DFT results

Task: estimate the DFT (PBE) result for the (101̄1) facet of calcium zinc arsenide (CaZn₂As₂) (#164) (t_film = 9.7 Å).
Answer: calculated lowest direct band-gap energy E_dir 0.774 eV